formula & symmetry & case & theory & remark & result \\
\hline
fluorite-type PtSn2 & Fm-3m & substitutional Ti on the Sn site (Ti_Sn), substituted fraction x = 1/16 & r²SCAN & - & mean density of states in a window of roughly ±0.4 eV centred on EF 0.348 states/eV per atom \\
InSb-IV & Cmcm & substitutional Nb on the In site (Nb_In) (site 1 of 2), substituted fraction x = 1/12 & HSE06 & doubtful: a missing or small moment may come from starting with too little spin, or none & mean density of states in a window of roughly ±0.4 eV centred on EF 0.372 states/eV per atom \\
tetragonal AuPt & P4/nmm & - & SG4 & - & mean density of states in a window of roughly ±0.4 eV centred on EF 0.895 states/eV per atom \\
cubic CoGaRuSi & F-43m & neutral Ga-on-Co antisite (Ga_Co), 32-atom supercell & PBEsol & - & mean density of states in a window of roughly ±0.4 eV centred on EF 0.498 states/eV per atom \\
orthorhombic Cu5NiPt2 & Pbam & neutral Cu-on-Ni antisite (Cu_Ni), 32-atom supercell & HSE06 & - & mean density of states in a window of roughly ±0.4 eV centred on EF 0.351 states/eV per atom \\
tetragonal CuGa2Sc & P4/mmm & substitutional Lu on the Sc site (Lu_Sc), substituted fraction x = 1/8 & BEEF-vdW & - & mean density of states in a window of roughly ±0.4 eV centred on EF 0.509 states/eV per atom \\
monoclinic Ti4Zr & C2/m & substitutional Sc on the Ti site (Sc_Ti), substituted fraction x = 1/24 & TM & - & mean density of states in a window of roughly ±0.4 eV centred on EF 1.548 states/eV per atom \\
tetragonal Al4Mo2Sc & I4/mmm & - & HISS & - & mean density of states in a window of roughly ±0.4 eV centred on EF 0.322 states/eV per atom; Voigt–Reuss–Hill shear modulus 104.5 GPa; E_VRH 256.0 GPa; stiffness matrix element C11 282.6 GPa; stiffness matrix element C12 109.7 GPa; stiffness matrix element C13 58.58 GPa \\
Co3PdPtNi3 & Fmmm & - & OFR2 & - & mean density of states in a window of roughly ±0.4 eV centred on EF 1.107 states/eV per atom; spin polarization P close to the Fermi level -68.22 %; largest on-site spin moment 1.908 μ_B \\
hexagonal Rh9Si2Sn3Y3 & P-62m & substitutional Sc on the Y site (Sc_Y), substituted fraction x = 1/6 & PBEsol & - & mean density of states in a window of roughly ±0.4 eV centred on EF 0.298 states/eV per atom \\
Nb4GaC2 & R-3m & neutral Nb vacancy (site 2 of 2), 28-atom cell & HSEsol & - & mean density of states in a window of roughly ±0.4 eV centred on EF 0.313 states/eV per atom \\
Pd5In6 & C2/m & Ag substituting for Pd (site 3 of 3), 1 in 15 & r²SCAN & - & mean density of states in a window of roughly ±0.4 eV centred on EF 0.309 states/eV per atom \\